Computed values

## rock-salt strontium oxide [Fm3̄m, #225], temperature: 300, grain: 20, mass of: O, mass: 4.0
Boltzmann equation in r2SCAN, with O's mass set to 4 results
r2SCAN Boltzmann-transport lattice thermal conductivity κ_lat at 300 K, averaged over x, y and z, with the mass of one element artificially changed: 28.75 W/(m·K)
maximum directional κL at 300 K from the r2SCAN phonon Boltzmann transport equation with one element's mass modified: 28.75 W/(m·K)
r2SCAN BTE phonon thermal conductivity κph in the direction of poorest heat conduction at 300 K, with one element assigned a different mass: 28.75 W/(m·K)
κ_lat anisotropy ratio (max/min) at 300 K from the r2SCAN phonon BTE with mass substitution on a single element: 1.00
mean phonon thermal conductivity of the isotopically pure crystal at 300 K from the Boltzmann transport equation in r2SCAN, with the mass of one element altered: 29.75 W/(m·K)
mean relative phonon linewidth at 300 K (BTE, r2SCAN, one element's mass changed): 2.02 %

## tetragonal Mg₂MnF₆ [P4₂/mnm, #136], temperature: 300, mass of: Mn, mass: 24.3
Boltzmann equation in r2SCAN, with Mn's mass set to 24.3 results
remark: without scattering by spins
r2SCAN Boltzmann-transport lattice thermal conductivity κ_lat at 300 K, averaged over x, y and z, with the mass of one element artificially changed: 11.09 W/(m·K)
maximum directional κL at 300 K from the r2SCAN phonon Boltzmann transport equation with one element's mass modified: 13.46 W/(m·K)
r2SCAN BTE phonon thermal conductivity κph in the direction of poorest heat conduction at 300 K, with one element assigned a different mass: 9.91 W/(m·K)
κ_lat anisotropy ratio (max/min) at 300 K from the r2SCAN phonon BTE with mass substitution on a single element: 1.36
mean phonon thermal conductivity of the isotopically pure crystal at 300 K from the Boltzmann transport equation in r2SCAN, with the mass of one element altered: 11.25 W/(m·K)
κL along a at 300 K (BTE, r2SCAN, one element's mass modified): 9.91 W/(m·K)

## BaHCl [P4/nmm], temperature: 300, mass of: H, mass: 19.0
Boltzmann equation in r2SCAN, with H's mass set to 19 results
r2SCAN Boltzmann-transport lattice thermal conductivity κ_lat at 300 K, averaged over x, y and z, with the mass of one element artificially changed: 2.68 W/(m·K)
maximum directional κL at 300 K from the r2SCAN phonon Boltzmann transport equation with one element's mass modified: 3.04 W/(m·K)
r2SCAN BTE phonon thermal conductivity κph in the direction of poorest heat conduction at 300 K, with one element assigned a different mass: 1.97 W/(m·K)
κ_lat anisotropy ratio (max/min) at 300 K from the r2SCAN phonon BTE with mass substitution on a single element: 1.54
mean phonon thermal conductivity of the isotopically pure crystal at 300 K from the Boltzmann transport equation in r2SCAN, with the mass of one element altered: 2.70 W/(m·K)
mean relative phonon linewidth at 300 K (BTE, r2SCAN, one element's mass changed): 1.90 %

## LiNbO3-type MgTiO3 [R3c], temperature: 300, mass of: Ti, mass: 163.6
Boltzmann equation in r2SCAN, with Ti's mass set to 163.6 results
r2SCAN Boltzmann-transport lattice thermal conductivity κ_lat at 300 K, averaged over x, y and z, with the mass of one element artificially changed: 10.81 W/(m·K)
maximum directional κL at 300 K from the r2SCAN phonon Boltzmann transport equation with one element's mass modified: 11.60 W/(m·K)
r2SCAN BTE phonon thermal conductivity κph in the direction of poorest heat conduction at 300 K, with one element assigned a different mass: 10.42 W/(m·K)
κ_lat anisotropy ratio (max/min) at 300 K from the r2SCAN phonon BTE with mass substitution on a single element: 1.11
mean phonon thermal conductivity of the isotopically pure crystal at 300 K from the Boltzmann transport equation in r2SCAN, with the mass of one element altered: 11.04 W/(m·K)
mean relative phonon linewidth at 300 K (BTE, r2SCAN, one element's mass changed): 1.45 %

## orthorhombic MgBe₂Se₃ [Cmc2₁, #36], temperature: 300, grain: 20, mass of: Be, mass: 40.0
Boltzmann equation in r2SCAN, with Be's mass set to 40 results
r2SCAN Boltzmann-transport lattice thermal conductivity κ_lat at 300 K, averaged over x, y and z, with the mass of one element artificially changed: 15.65 W/(m·K)
maximum directional κL at 300 K from the r2SCAN phonon Boltzmann transport equation with one element's mass modified: 16.38 W/(m·K)
r2SCAN BTE phonon thermal conductivity κph in the direction of poorest heat conduction at 300 K, with one element assigned a different mass: 14.28 W/(m·K)
κ_lat anisotropy ratio (max/min) at 300 K from the r2SCAN phonon BTE with mass substitution on a single element: 1.15
mean phonon thermal conductivity of the isotopically pure crystal at 300 K from the Boltzmann transport equation in r2SCAN, with the mass of one element altered: 16.52 W/(m·K)
mean relative phonon linewidth at 300 K (BTE, r2SCAN, one element's mass changed): 0.57 %

## monoclinic Mg₂CdSe₃ [Cc, #9], temperature: 300, grain: 20, mass of: Mg, mass: 112.4
Boltzmann equation in r2SCAN+rVV10, with Mg's mass set to 112.4 results
r2SCAN Boltzmann-transport lattice thermal conductivity κ_lat at 300 K, averaged over x, y and z, with the mass of one element artificially changed: 7.76 W/(m·K)
maximum directional κL at 300 K from the r2SCAN phonon Boltzmann transport equation with one element's mass modified: 8.24 W/(m·K)
r2SCAN BTE phonon thermal conductivity κph in the direction of poorest heat conduction at 300 K, with one element assigned a different mass: 7.35 W/(m·K)
κ_lat anisotropy ratio (max/min) at 300 K from the r2SCAN phonon BTE with mass substitution on a single element: 1.12
mean phonon thermal conductivity of the isotopically pure crystal at 300 K from the Boltzmann transport equation in r2SCAN, with the mass of one element altered: 7.96 W/(m·K)
mean relative phonon linewidth at 300 K (BTE, r2SCAN, one element's mass changed): 1.87 %

## monoclinic Sc₄GeTe₄ [C2/m, #12], temperature: 300, mass of: Sc, mass: 127.6
Boltzmann equation in r2SCAN, with Sc's mass set to 127.6 results
remark: without scattering by electrons
r2SCAN Boltzmann-transport lattice thermal conductivity κ_lat at 300 K, averaged over x, y and z, with the mass of one element artificially changed: 3.64 W/(m·K)
maximum directional κL at 300 K from the r2SCAN phonon Boltzmann transport equation with one element's mass modified: 4.97 W/(m·K)
r2SCAN BTE phonon thermal conductivity κph in the direction of poorest heat conduction at 300 K, with one element assigned a different mass: 2.90 W/(m·K)
κ_lat anisotropy ratio (max/min) at 300 K from the r2SCAN phonon BTE with mass substitution on a single element: 1.71
mean phonon thermal conductivity of the isotopically pure crystal at 300 K from the Boltzmann transport equation in r2SCAN, with the mass of one element altered: 3.70 W/(m·K)
κL along a at 300 K (BTE, r2SCAN, one element's mass modified): 2.92 W/(m·K)

## orthorhombic Cs₂Zn₃SnP₄ [C222, #21], temperature: 300, mass of: Cs, mass: 23.0
Boltzmann equation in r2SCAN+rVV10, with Cs's mass set to 23 results
r2SCAN Boltzmann-transport lattice thermal conductivity κ_lat at 300 K, averaged over x, y and z, with the mass of one element artificially changed: 2.02 W/(m·K)
maximum directional κL at 300 K from the r2SCAN phonon Boltzmann transport equation with one element's mass modified: 2.58 W/(m·K)
r2SCAN BTE phonon thermal conductivity κph in the direction of poorest heat conduction at 300 K, with one element assigned a different mass: 0.96 W/(m·K)
κ_lat anisotropy ratio (max/min) at 300 K from the r2SCAN phonon BTE with mass substitution on a single element: 2.69
mean phonon thermal conductivity of the isotopically pure crystal at 300 K from the Boltzmann transport equation in r2SCAN, with the mass of one element altered: 2.04 W/(m·K)
mean relative phonon linewidth at 300 K (BTE, r2SCAN, one element's mass changed): 3.80 %

## LaPdBi [F-43m], temperature: 300, mass of: La, mass: 35.0
Boltzmann equation in r2SCAN, with La's mass set to 35 results
r2SCAN Boltzmann-transport lattice thermal conductivity κ_lat at 300 K, averaged over x, y and z, with the mass of one element artificially changed: 4.48 W/(m·K)
maximum directional κL at 300 K from the r2SCAN phonon Boltzmann transport equation with one element's mass modified: 4.48 W/(m·K)
r2SCAN BTE phonon thermal conductivity κph in the direction of poorest heat conduction at 300 K, with one element assigned a different mass: 4.48 W/(m·K)
κ_lat anisotropy ratio (max/min) at 300 K from the r2SCAN phonon BTE with mass substitution on a single element: 1.00
mean phonon thermal conductivity of the isotopically pure crystal at 300 K from the Boltzmann transport equation in r2SCAN, with the mass of one element altered: 4.57 W/(m·K)
mean relative phonon linewidth at 300 K (BTE, r2SCAN, one element's mass changed): 0.90 %

## wurtzite-derived magnesium germanium nitride, temperature: 300, mass of: Mg, mass: 72.6
Boltzmann equation in r2SCAN, with Mg's mass set to 72.6 results
r2SCAN Boltzmann-transport lattice thermal conductivity κ_lat at 300 K, averaged over x, y and z, with the mass of one element artificially changed: 51.63 W/(m·K)
maximum directional κL at 300 K from the r2SCAN phonon Boltzmann transport equation with one element's mass modified: 53.19 W/(m·K)
r2SCAN BTE phonon thermal conductivity κph in the direction of poorest heat conduction at 300 K, with one element assigned a different mass: 50.10 W/(m·K)
κ_lat anisotropy ratio (max/min) at 300 K from the r2SCAN phonon BTE with mass substitution on a single element: 1.06
mean phonon thermal conductivity of the isotopically pure crystal at 300 K from the Boltzmann transport equation in r2SCAN, with the mass of one element altered: 57.61 W/(m·K)
mean relative phonon linewidth at 300 K (BTE, r2SCAN, one element's mass changed): 0.54 %

## byströmite (magnesium antimonate), temperature: 300, grain: 50, mass of: Mg, mass: 65.4
Boltzmann equation in r2SCAN, with Mg's mass set to 65.4 results
r2SCAN Boltzmann-transport lattice thermal conductivity κ_lat at 300 K, averaged over x, y and z, with the mass of one element artificially changed: 31.21 W/(m·K)
maximum directional κL at 300 K from the r2SCAN phonon Boltzmann transport equation with one element's mass modified: 34.86 W/(m·K)
r2SCAN BTE phonon thermal conductivity κph in the direction of poorest heat conduction at 300 K, with one element assigned a different mass: 29.38 W/(m·K)
κ_lat anisotropy ratio (max/min) at 300 K from the r2SCAN phonon BTE with mass substitution on a single element: 1.19
mean phonon thermal conductivity of the isotopically pure crystal at 300 K from the Boltzmann transport equation in r2SCAN, with the mass of one element altered: 32.24 W/(m·K)
mean relative phonon linewidth at 300 K (BTE, r2SCAN, one element's mass changed): 0.78 %

## orthorhombic LiMgInO₃ [Imm2, #44], temperature: 300, mass of: In, mass: 24.0
Boltzmann equation in r2SCAN, with In's mass set to 24 results
r2SCAN Boltzmann-transport lattice thermal conductivity κ_lat at 300 K, averaged over x, y and z, with the mass of one element artificially changed: 9.67 W/(m·K)
maximum directional κL at 300 K from the r2SCAN phonon Boltzmann transport equation with one element's mass modified: 10.89 W/(m·K)
r2SCAN BTE phonon thermal conductivity κph in the direction of poorest heat conduction at 300 K, with one element assigned a different mass: 7.55 W/(m·K)
κ_lat anisotropy ratio (max/min) at 300 K from the r2SCAN phonon BTE with mass substitution on a single element: 1.44
mean phonon thermal conductivity of the isotopically pure crystal at 300 K from the Boltzmann transport equation in r2SCAN, with the mass of one element altered: 9.75 W/(m·K)
mean relative phonon linewidth at 300 K (BTE, r2SCAN, one element's mass changed): 3.56 %

## permingeatite (Cu₃SbSe₄), temperature: 300, mass of: Se, mass: 127.6
Boltzmann equation in r2SCAN+rVV10, with Se's mass set to 127.6 results
remark: without scattering by electrons
r2SCAN Boltzmann-transport lattice thermal conductivity κ_lat at 300 K, averaged over x, y and z, with the mass of one element artificially changed: 5.02 W/(m·K)
maximum directional κL at 300 K from the r2SCAN phonon Boltzmann transport equation with one element's mass modified: 5.39 W/(m·K)
r2SCAN BTE phonon thermal conductivity κph in the direction of poorest heat conduction at 300 K, with one element assigned a different mass: 4.27 W/(m·K)
κ_lat anisotropy ratio (max/min) at 300 K from the r2SCAN phonon BTE with mass substitution on a single element: 1.26
mean phonon thermal conductivity of the isotopically pure crystal at 300 K from the Boltzmann transport equation in r2SCAN, with the mass of one element altered: 5.09 W/(m·K)
κL along a at 300 K (BTE, r2SCAN, one element's mass modified): 5.39 W/(m·K)

## orthorhombic Cu₂ZnSiTe₂Se₂ [Fmm2, #42], temperature: 300, mass of: Zn, mass: 112.4
Boltzmann equation in r2SCAN+rVV10, with Zn's mass set to 112.4 results
r2SCAN Boltzmann-transport lattice thermal conductivity κ_lat at 300 K, averaged over x, y and z, with the mass of one element artificially changed: 5.31 W/(m·K)
maximum directional κL at 300 K from the r2SCAN phonon Boltzmann transport equation with one element's mass modified: 5.83 W/(m·K)
r2SCAN BTE phonon thermal conductivity κph in the direction of poorest heat conduction at 300 K, with one element assigned a different mass: 4.95 W/(m·K)
κ_lat anisotropy ratio (max/min) at 300 K from the r2SCAN phonon BTE with mass substitution on a single element: 1.18
mean phonon thermal conductivity of the isotopically pure crystal at 300 K from the Boltzmann transport equation in r2SCAN, with the mass of one element altered: 5.40 W/(m·K)
mean relative phonon linewidth at 300 K (BTE, r2SCAN, one element's mass changed): 2.00 %

## MgZnO2 [Pna21], temperature: 300, grain: 20, mass of: Mg, mass: 65.4
Boltzmann equation in r2SCAN, with Mg's mass set to 65.4 results
r2SCAN Boltzmann-transport lattice thermal conductivity κ_lat at 300 K, averaged over x, y and z, with the mass of one element artificially changed: 42.08 W/(m·K)
maximum directional κL at 300 K from the r2SCAN phonon Boltzmann transport equation with one element's mass modified: 44.95 W/(m·K)
r2SCAN BTE phonon thermal conductivity κph in the direction of poorest heat conduction at 300 K, with one element assigned a different mass: 40.02 W/(m·K)
κ_lat anisotropy ratio (max/min) at 300 K from the r2SCAN phonon BTE with mass substitution on a single element: 1.12
mean phonon thermal conductivity of the isotopically pure crystal at 300 K from the Boltzmann transport equation in r2SCAN, with the mass of one element altered: 47.56 W/(m·K)
mean relative phonon linewidth at 300 K (BTE, r2SCAN, one element's mass changed): 0.72 %

## Cd2ZnSe2S [Cmc21], temperature: 300, mass of: Cd, mass: 200.6
Boltzmann equation in r2SCAN+rVV10, with Cd's mass set to 200.6 results
r2SCAN Boltzmann-transport lattice thermal conductivity κ_lat at 300 K, averaged over x, y and z, with the mass of one element artificially changed: 4.02 W/(m·K)
maximum directional κL at 300 K from the r2SCAN phonon Boltzmann transport equation with one element's mass modified: 4.33 W/(m·K)
r2SCAN BTE phonon thermal conductivity κph in the direction of poorest heat conduction at 300 K, with one element assigned a different mass: 3.64 W/(m·K)
κ_lat anisotropy ratio (max/min) at 300 K from the r2SCAN phonon BTE with mass substitution on a single element: 1.19
mean phonon thermal conductivity of the isotopically pure crystal at 300 K from the Boltzmann transport equation in r2SCAN, with the mass of one element altered: 4.10 W/(m·K)
mean relative phonon linewidth at 300 K (BTE, r2SCAN, one element's mass changed): 1.65 %

## MgSnAsP [I212121], temperature: 300, mass of: As, mass: 31.0
Boltzmann equation in r2SCAN, with As's mass set to 31 results
r2SCAN Boltzmann-transport lattice thermal conductivity κ_lat at 300 K, averaged over x, y and z, with the mass of one element artificially changed: 16.42 W/(m·K)
maximum directional κL at 300 K from the r2SCAN phonon Boltzmann transport equation with one element's mass modified: 17.76 W/(m·K)
r2SCAN BTE phonon thermal conductivity κph in the direction of poorest heat conduction at 300 K, with one element assigned a different mass: 15.34 W/(m·K)
κ_lat anisotropy ratio (max/min) at 300 K from the r2SCAN phonon BTE with mass substitution on a single element: 1.16
mean phonon thermal conductivity of the isotopically pure crystal at 300 K from the Boltzmann transport equation in r2SCAN, with the mass of one element altered: 17.28 W/(m·K)
mean relative phonon linewidth at 300 K (BTE, r2SCAN, one element's mass changed): 0.82 %

## Ba6HfO8 [Fm-3m], temperature: 300, mass of: Ba, mass: 87.6
Boltzmann equation in r2SCAN, with Ba's mass set to 87.6 results
r2SCAN Boltzmann-transport lattice thermal conductivity κ_lat at 300 K, averaged over x, y and z, with the mass of one element artificially changed: 2.06 W/(m·K)
maximum directional κL at 300 K from the r2SCAN phonon Boltzmann transport equation with one element's mass modified: 2.06 W/(m·K)
r2SCAN BTE phonon thermal conductivity κph in the direction of poorest heat conduction at 300 K, with one element assigned a different mass: 2.06 W/(m·K)
κ_lat anisotropy ratio (max/min) at 300 K from the r2SCAN phonon BTE with mass substitution on a single element: 1.00
mean phonon thermal conductivity of the isotopically pure crystal at 300 K from the Boltzmann transport equation in r2SCAN, with the mass of one element altered: 2.06 W/(m·K)
mean relative phonon linewidth at 300 K (BTE, r2SCAN, one element's mass changed): 5.99 %

## orthorhombic La₃GaTe₂ [Fddd, #70], temperature: 300, mass of: Ga, mass: 300.0
Boltzmann equation in r2SCAN, with Ga's mass set to 300 results
remark: without scattering by electrons; metallic, and in good metals electrons carry most of the heat; the lattice part leaves out scattering by electrons, so may be too high
r2SCAN Boltzmann-transport lattice thermal conductivity κ_lat at 300 K, averaged over x, y and z, with the mass of one element artificially changed: 3.72 W/(m·K)
maximum directional κL at 300 K from the r2SCAN phonon Boltzmann transport equation with one element's mass modified: 4.38 W/(m·K)
r2SCAN BTE phonon thermal conductivity κph in the direction of poorest heat conduction at 300 K, with one element assigned a different mass: 3.11 W/(m·K)
κ_lat anisotropy ratio (max/min) at 300 K from the r2SCAN phonon BTE with mass substitution on a single element: 1.41
mean phonon thermal conductivity of the isotopically pure crystal at 300 K from the Boltzmann transport equation in r2SCAN, with the mass of one element altered: 3.79 W/(m·K)
κL along a at 300 K (BTE, r2SCAN, one element's mass modified): 3.68 W/(m·K)

## hexagonal calcium zinc oxysulfide (CaZnOS) [P6₃mc, #186], temperature: 300, grain: 20, mass of: Ca, mass: 150.0
Boltzmann equation in r2SCAN, with Ca's mass set to 150 results
r2SCAN Boltzmann-transport lattice thermal conductivity κ_lat at 300 K, averaged over x, y and z, with the mass of one element artificially changed: 6.59 W/(m·K)
maximum directional κL at 300 K from the r2SCAN phonon Boltzmann transport equation with one element's mass modified: 6.92 W/(m·K)
r2SCAN BTE phonon thermal conductivity κph in the direction of poorest heat conduction at 300 K, with one element assigned a different mass: 5.92 W/(m·K)
κ_lat anisotropy ratio (max/min) at 300 K from the r2SCAN phonon BTE with mass substitution on a single element: 1.17
mean phonon thermal conductivity of the isotopically pure crystal at 300 K from the Boltzmann transport equation in r2SCAN, with the mass of one element altered: 6.76 W/(m·K)
mean relative phonon linewidth at 300 K (BTE, r2SCAN, one element's mass changed): 1.48 %

## tetragonal ordered Mg₀.₂₅Hg₀.₂₅Zn₀.₅O [I4̄2m, #121], temperature: 300, mass of: Hg, mass: 112.4
Boltzmann equation in r2SCAN, with Hg's mass set to 112.4 results
r2SCAN Boltzmann-transport lattice thermal conductivity κ_lat at 300 K, averaged over x, y and z, with the mass of one element artificially changed: 4.66 W/(m·K)
maximum directional κL at 300 K from the r2SCAN phonon Boltzmann transport equation with one element's mass modified: 5.37 W/(m·K)
r2SCAN BTE phonon thermal conductivity κph in the direction of poorest heat conduction at 300 K, with one element assigned a different mass: 3.24 W/(m·K)
κ_lat anisotropy ratio (max/min) at 300 K from the r2SCAN phonon BTE with mass substitution on a single element: 1.66
mean phonon thermal conductivity of the isotopically pure crystal at 300 K from the Boltzmann transport equation in r2SCAN, with the mass of one element altered: 4.77 W/(m·K)
mean relative phonon linewidth at 300 K (BTE, r2SCAN, one element's mass changed): 2.30 %

## stannite CuZn₂InS₄ [I4̄2m, #121], temperature: 300, mass of: S, mass: 79.0
Boltzmann equation in r2SCAN, with S's mass set to 79 results
r2SCAN Boltzmann-transport lattice thermal conductivity κ_lat at 300 K, averaged over x, y and z, with the mass of one element artificially changed: 9.53 W/(m·K)
maximum directional κL at 300 K from the r2SCAN phonon Boltzmann transport equation with one element's mass modified: 9.60 W/(m·K)
r2SCAN BTE phonon thermal conductivity κph in the direction of poorest heat conduction at 300 K, with one element assigned a different mass: 9.40 W/(m·K)
κ_lat anisotropy ratio (max/min) at 300 K from the r2SCAN phonon BTE with mass substitution on a single element: 1.02
mean phonon thermal conductivity of the isotopically pure crystal at 300 K from the Boltzmann transport equation in r2SCAN, with the mass of one element altered: 9.62 W/(m·K)
mean relative phonon linewidth at 300 K (BTE, r2SCAN, one element's mass changed): 1.54 %

## monoclinic Cu2SiS3 [Cc], temperature: 300, mass of: S, mass: 127.6
Boltzmann equation in r2SCAN, with S's mass set to 127.6 results
r2SCAN Boltzmann-transport lattice thermal conductivity κ_lat at 300 K, averaged over x, y and z, with the mass of one element artificially changed: 4.52 W/(m·K)
maximum directional κL at 300 K from the r2SCAN phonon Boltzmann transport equation with one element's mass modified: 5.10 W/(m·K)
r2SCAN BTE phonon thermal conductivity κph in the direction of poorest heat conduction at 300 K, with one element assigned a different mass: 4.16 W/(m·K)
κ_lat anisotropy ratio (max/min) at 300 K from the r2SCAN phonon BTE with mass substitution on a single element: 1.22
mean phonon thermal conductivity of the isotopically pure crystal at 300 K from the Boltzmann transport equation in r2SCAN, with the mass of one element altered: 4.55 W/(m·K)
mean relative phonon linewidth at 300 K (BTE, r2SCAN, one element's mass changed): 2.42 %

## BaHfN2 [P4/nmm], temperature: 300, mass of: Ba, mass: 40.0
Boltzmann equation in r2SCAN, with Ba's mass set to 40 results
r2SCAN Boltzmann-transport lattice thermal conductivity κ_lat at 300 K, averaged over x, y and z, with the mass of one element artificially changed: 7.98 W/(m·K)
maximum directional κL at 300 K from the r2SCAN phonon Boltzmann transport equation with one element's mass modified: 9.89 W/(m·K)
r2SCAN BTE phonon thermal conductivity κph in the direction of poorest heat conduction at 300 K, with one element assigned a different mass: 4.15 W/(m·K)
κ_lat anisotropy ratio (max/min) at 300 K from the r2SCAN phonon BTE with mass substitution on a single element: 2.38
mean phonon thermal conductivity of the isotopically pure crystal at 300 K from the Boltzmann transport equation in r2SCAN, with the mass of one element altered: 8.01 W/(m·K)
mean relative phonon linewidth at 300 K (BTE, r2SCAN, one element's mass changed): 1.99 %